{"formula": "Mg4Pd6SnPb", "sg": "C2/m", "xc": "r²SCAN", "electronic DOS in a window of about ±0.4 eV centered on the Fermi energy [states/eV per atom]": 0.346, "Voigt–Reuss–Hill shear modulus [GPa]": 34.83, "VRH Young's modulus [GPa]": 94.63, "mixing enthalpy with respect to P-3m1 Mg2Pd3Sn and P-3m1 Mg2Pd3Pb [meV atom⁻¹]": -0.224, "Poisson's ratio νH in the Hill approximation": 0.359, "polycrystalline P-wave velocity [km s⁻¹]": 4.241}
{"formula": "Sc7Si2Te2", "sg": "Imm2", "case": "Ga substituting for Si, 1 in 6", "xc": "r²SCAN", "electronic DOS in a window of about ±0.4 eV centered on the Fermi energy [states/eV per atom]": 0.886}
{"formula": "trigonal Mo1 P4 Ta1 W2", "sg": "P3m1", "case": "Zr dopant on a W site (Zr_W) (site 1 of 2), 1 out of 8", "xc": "BEEF-vdW", "electronic DOS in a window of about ±0.4 eV centered on the Fermi energy [states/eV per atom]": 0.399}
{"formula": "orthorhombic Al6 Ir29 Pt1", "sg": "Cmmm", "xc": "r2SCAN+SOC", "electronic DOS in a window of about ±0.4 eV centered on the Fermi energy [states/eV per atom]": 0.803}
{"formula": "monoclinic Au1 Cu2 Ni1 Sn2", "sg": "C2/m", "xc": "WC", "electronic DOS in a window of about ±0.4 eV centered on the Fermi energy [states/eV per atom]": 0.362}
{"formula": "Rh4Ni2In2BC", "sg": "I4/mmm", "xc": "WC", "electronic DOS in a window of about ±0.4 eV centered on the Fermi energy [states/eV per atom]": 0.442}
{"formula": "monoclinic C1 Ge1 Si3", "sg": "Cm", "xc": "OFR2", "electronic DOS in a window of about ±0.4 eV centered on the Fermi energy [states/eV per atom]": 0.101}
{"formula": "cubic Ni1 Rh1 Zn2", "sg": "Fm-3m", "case": "neutral Rh vacancy (V_Rh), cell size N_atoms = 32", "xc": "PBEsol", "electronic DOS in a window of about ±0.4 eV centered on the Fermi energy [states/eV per atom]": 0.390}
{"formula": "trigonal O6 Pd2 Ru1", "sg": "P-31m", "xc": "HLE17", "electronic DOS in a window of about ±0.4 eV centered on the Fermi energy [states/eV per atom]": 0.795, "largest atomic spin magnetic moment [μ_B]": 0.006}
{"formula": "cubic Ga1 Hf1 Mn4", "sg": "F-43m", "xc": "LDA", "electronic DOS in a window of about ±0.4 eV centered on the Fermi energy [states/eV per atom]": 1.363, "spin polarization near the Fermi level [%]": 9.89, "largest atomic spin magnetic moment [μ_B]": 0.206}
{"formula": "tetragonal Hf1 N4 Ti4", "sg": "I4/m", "case": "Pb dopant on a Ti site (Pb_Ti), 1 out of 16", "xc": "r2SCAN+SOC", "electronic DOS in a window of about ±0.4 eV centered on the Fermi energy [states/eV per atom]": 0.459}
{"formula": "Zr3Mn8Ga", "sg": "P3m1", "case": "neutral Mn vacancy (next to 6 Mn), 36-atom cell", "xc": "r²SCAN", "electronic DOS in a window of about ±0.4 eV centered on the Fermi energy [states/eV per atom]": 0.986, "spin polarization near the Fermi level [%]": 8.70}